{"compound": "TaW3Se8", "space_group": "P-6m2, No. 187", "system": "+2% uniaxial strain along [11-20], other dimensions held", "method": "GFN1-xTB (tight binding)", "N(E) within ~0.4 eV of EF [states/eV per atom]": 0.320, "elastic strain energy [meV per atom]": 3.673, "uniaxial normal stress (compression negative) [GPa]": 3.091}
{"compound": "calcium selenite", "space_group": "P21/c, No. 14", "system": "+1.5% biaxial strain in the (010) plane, other dimensions held", "method": "r2SCAN", "conduction-band effective mass [m₀]": 1.34}
{"compound": "Sn3Si2", "space_group": "R3m, No. 160", "method": "PET-OMAD-S (machine-learned potential)", "volume per atom [A^3/atom]": 28}
{"compound": "CdZn3Te4", "space_group": "I-42m", "method": "r2SCAN0", "computed energy band gap [eV]": 3.0}
{"compound": "Ca2MoO4", "space_group": "I4/mmm, No. 139", "method": "PET-MAD-S 1.6 (machine-learned potential)", "remark": "without LO-TO splitting", "highest-frequency Γ mode without LO–TO splitting [cm⁻¹]": 763}
{"compound": "SrCdO2", "space_group": "P4/mmm, No. 123", "method": "RPA@r2SCAN", "formation energy per atom [eV per atom]": -2.1}
{"compound": "LiAl2TaO6", "space_group": "R-3, No. 148", "method": "PBEsol", "volume per atom [A^3/atom]": 10}
{"compound": "Cd3Al2P4", "space_group": "C2/c, No. 15", "system": "on the lattice of Ca3Al2P4", "method": "AM05", "computed energy band gap [eV]": 0.5}
{"compound": "Ni2Sn3", "space_group": "P-3m1, No. 164", "method": "LDA", "N(E) within ~0.2 eV of EF [states/eV per atom]": 0.538}
{"compound": "C6H4BCl3N2Se", "space_group": "C2/m, No. 12", "system": "at 1.5 GPa", "method": "HISS", "conduction-band effective mass [m₀]": 2.16}
{"compound": "C20H12F2N4O4", "space_group": "C2/c", "system": "+1.5% biaxial strain in the (100) plane", "method": "rVV10", "maximum distance from N to its first-shell neighbors [Å]": 1.355, "strain perpendicular to the (100) plane [%]": -1.835}
{"compound": "Hf2Ge", "space_group": "I4/mcm", "system": "+3% uniaxial strain along [110]", "method": "WC", "volume per atom [A^3/atom]": 19}